| crystal | case | theory | remark | result |
|---|---|---|---|---|
| Zn substituting for Al at the Σ5 (310)[001] symmetric tilt grain boundary in CsCl-type RuAl | one solute atom per 0.84 nm² | DFT (PBEsol) | not checked against measurements | Rice-Wang ΔW_sep per solute, no solute migration to a better surface site after cleavage (< 0 embrittling) -0.09 eV |
| P at the Rh/TaN coincidence phase boundary, (111) plane of Rh against the Ta-terminated (0001) plane of WC-type TaN | 1 solute per 1.00 nm², 16:13 surface unit cell match, twist angle 13.9°, TaN strain 1.5% and 1.5% | r2SCAN meta-GGA | this method missed its lab check; an idealized interface, with no sites tried inside the TaN; the host has moments that may be an artifact; the conductor would break within itself first | solute-induced change in the work of separation per solute atom in the Rice-Wang model, solute on the Rh side after fracture (negative = embrittling) -1.17 eV; Δ(2γ_int), solute on the Rh fracture surface -0.19 J/m² |
| S at the Cu/TaN coincidence phase boundary, (111) plane of Cu against the Ta-terminated (0001) plane of WC-type TaN | 1 solute per 0.66 nm², 4:3 surface unit cell match, twist angle 30°, TaN strain -0.6% and -0.6% | RPBE | the same calculation in r2SCAN missed its lab check; an idealized interface, with no sites tried inside the TaN; the conductor would break within itself first | Rice-Wang change in cleavage work per impurity atom (negative when embrittling), impurity left on the TaN side of the cleaved interface -3.45 eV |
| Sn at the Mo(110)/TiN(111) coincidence interface with Ti-terminated TiN | 1 solute per 0.98 nm², 14:13 surface unit cell match, twist angle 0.8°, TiN strain 0.2% and -2.7% | RPBE | the same calculation in r2SCAN missed its lab check; an idealized interface, with no sites tried inside the TiN | Rice-Wang change in cleavage work per impurity atom (negative when embrittling), impurity left on the TiN side of the cleaved interface -1.08 eV |